Calculated properties

compound, case, theory, remark, result
N2H4 at bare θ-TaN(0001) with Ta termination, "adsorbed without dissociation, 1.12/nm²", rev-vdW-DF2, "the same calculation in r2SCAN+rVV10 missed its lab check; the surface is metastable, as it has a lower form; at best metastable, as a reacted form is lower in r2SCAN+rVV10", ΔE_ads (negative means binding) -1.86 eV
a-Si4O5N2, "one triplet O2 molecule, bottleneck of one simulation box, ring composition Si6N3O3, nearest atom of the unperturbed glass 1.85 Å from the center, minimum guest–host separation r(O···O) = 2.47 Å", transition-state theory on r²SCAN+rVV10, not checked against measurements; a learned potential made the glass; the search can miss sites where the gas takes an electron or reacts; uncertain by an order of magnitude or more; a real film may be far more permeable, "log₁₀ gas permeability in mol·m/(m²·s·Pa), that cell, dilute limit, 25 °C -31.7; log₁₀ gas permeability in mol·m/(m²·s·Pa), that cell, dilute limit, 200 °C -25.7; log₁₀ gas permeability in mol·m/(m²·s·Pa), that cell, dilute limit, 400 °C -22.5; log₁₀ gas permeability in mol·m/(m²·s·Pa), that cell, dilute limit, 900 °C -19.2"
amorphous InGaZnO4, "Ga atom (bonded to 4 O; to 6 O without the defect; 2.34 Å from the defect) at an O vacancy (charge +2; the missing O was bonded to 3 In and 1 Ga; nearest metals In at 2.1 Å, Ga at 2.3 Å, In at 2.5 Å, In at 3.0 Å and Ga at 3.3 Å)", LAK on r²SCAN geometries, such values missed their lab check; a learned potential made the glass; includes a lasting rearrangement of the glass, gallium-71 quadrupolar coupling C_Q -20.1 MHz
amorphous SiO2 surface bearing 4.1 OH per square nanometer, "etch step (*O)2SiCl2 + HCl(g) + H2O(g) → (*O)SiCl3 + *OH + H2O(g) (HCl breaking the Si-O back bond, with H2O as the proton's relay; once the site has reacted with 1 HCl), cleavage of the 1.61 Å bond of the Si initially coordinated by O at 1.60 and 1.61 Å and Cl at 2.02 and 2.04 Å, cell area 1.45 nm²", r²SCAN+rVV10, "not checked against measurements; one patch of a glass that a learned potential made; one site of one small amorphous model; the surface is metastable, as it has a lower form", energy change on co-adsorbing the two unreacted molecules (negative means bound) -1.27 eV; net energy change from isolated reactants to isolated products -0.14 eV; E(adsorbed products) − E(separated reactants) -0.70 eV; desorption energy of the gas-phase product 0.56 eV
one F atom replacing one O atom in amorphous In-Ga-Zn oxide (In:Ga:Zn atomic ratio 2:1:1), "O site with d(O–Ga) = 1.87 Å and d(O–In) = 2.05, 2.14 Å in the defect-free cell, εF at CBM, μ = ½E(F2) and ½E(O2)", HSE06 hybrid DFT, a learned potential made the glass; not checked against measurements; one site in one model; includes a lasting rearrangement of the glass, formation energy at charge -1 0.43 eV
electron-impact fragmentation of C3F3 gas into the anion CF2C⁻ and the cation CF⁺, parent molecule: trifluoropropargyl radical, PBE0-D3(BJ)//ωB97X-D3(BJ), not checked against measurements, thermochemical threshold at 0 K 12.73 eV
N-for-O substitution in amorphous In-Zn oxide with 1 In to every 5 Zn, "on O site, pre-defect bond distances to Zn/In/In = 1.94/2.09/2.25 Å", HSE06 (relaxed in HSE06), "a learned potential made the glass; not checked against measurements, and a related check on crystals missed; the RPA puts such levels lower in energy; one site in one model; may include the glass's own relaxation", E_CBM - E(+/-) 0.32 eV
oxygen vacancy in Mo(110)/a-Al2O3/Mo(110) stack, "in a-Al2O3, 7.4 Å from the outermost atomic plane of the electrode at interface 1, coordinated by 3 Al, 8.9×10¹³ cm⁻²", r2SCAN meta-GGA, one site in one model; includes a wider rearrangement of the stack; a lone defect's would differ; not checked against measurements, "formation energy with EF at the electrode Fermi level, relative to O2 molecules 6.24 eV; energy to transfer this site's O into an inner interstitial site of the electrode (negative if energetically favourable) 5.49 eV; energy change on moving this site's O atom to the closer interface (negative if energetically favorable) 1.73 eV"